First-principles data

C₄HfTaV₂ in Cmmm, orthorhombic / MS0 / DOS within ~0.2 eV of EF 0.475 states/eV per atom
D019 MoRh₃ / DFT (LDA) / DOS within ~0.2 eV of EF 0.773 states/eV per atom
Mo₂Si in I4/mcm, tetragonal / optPBE-vdW / DOS within ~0.2 eV of EF 0.823 states/eV per atom
AlB2-type NbB2 in P6/mmm, +0.8% biaxial strain in the (10-10) plane / PBEsol+SOC / DOS within ~0.2 eV of EF 0.342 states/eV per atom / average Fermi velocity 8.183 10⁵ m/s / strain energy 2.323 meV per atom / mean biaxial stress (tension positive) 5.097 GPa
C₃Ti₂WZr₃ in P3m1, trigonal / SOGGA / DOS within ~0.2 eV of EF 0.799 states/eV per atom
LiS₈ in P1̄, triclinic, at a pressure of 1.5 GPa / r2SCAN+D3(BJ) / DOS within ~0.2 eV of EF 0.241 states/eV per atom
Rh₂Ru₄TaTi in P4/mmm, tetragonal / DFT-HSE06 / DOS within ~0.2 eV of EF 0.842 states/eV per atom
GeLaPRu₂ in I4mm, tetragonal, +2% (001) biaxial strain, out-of-plane dimension fixed / BLYP / DOS within ~0.2 eV of EF 0.443 states/eV per atom
CGeSi₂ in Fmm2, orthorhombic, uniaxial [001] strain of -1.6% / GFN1-xTB (tight binding) / DOS within ~0.2 eV of EF 0.083 states/eV per atom / strain energy 1.785 meV per atom / uniaxial stress (+ tensile, − compressive) -1.993 GPa
GeTa in Pnma, orthorhombic / HISS / DOS within ~0.2 eV of EF 0.497 states/eV per atom
YRhPtZn in F-43m / optB88-vdW / DOS within ~0.2 eV of EF 0.515 states/eV per atom / average Fermi velocity 4.359 10⁵ m/s
Ir2In2B in Immm / DFT-HSE06 / DOS within ~0.2 eV of EF 0.263 states/eV per atom
AlTi₂W in P4₂/mmc, tetragonal, fixed WMo₂Al cell / DFT-PBEsol / DOS within ~0.2 eV of EF 1.357 states/eV per atom
C₂InNb₄S in P6̄m2, hexagonal / DFT-PBEsol / DOS within ~0.2 eV of EF 0.386 states/eV per atom / VRH shear modulus G 110.4 GPa / isotropic Young's modulus in the Voigt–Reuss–Hill (VRH) scheme 277.3 GPa / C11 322.9 GPa / C12 87.83 GPa / C13 144.7 GPa
Ta6O in C2/m, +2.4% biaxial strain in the (001) plane / BEEF-vdW / DOS within ~0.2 eV of EF 0.533 states/eV per atom / strain energy 17.83 meV per atom / mean biaxial stress (tension positive) 7.105 GPa
Au₄LuSn in P6/mmm, hexagonal / HSEsol (remark: doubtful: the k-mesh, or the interpolation on it, may be too coarse) / DOS within ~0.2 eV of EF 0.320 states/eV per atom